Computed values

hydroxylated α-cristobalite SiO₂(101) (single silanols, 4.9 OH/nm²), band of the Hf-O stretch of OH bonded to Hf (mixed with the motion of the slab's own bonds; the highest in wavenumber of 3 such; one mode per cell) at the reacting site before the step Hf-O-H* + ZnEt2 → Hf-O-ZnEt* + C2H6 (earlier: HfCl4 binds at O-H and loses Cl as HCl, then H2O replaces the grafted group's Cl with OH, releasing HCl (three times)), computational cell 1.6 nm² in area | rev-vdW-DF2 (remark: such values missed their lab check in r2SCAN+rVV10; less sure, as it couples to atoms that were held) | harmonic frequency: 685 cm⁻¹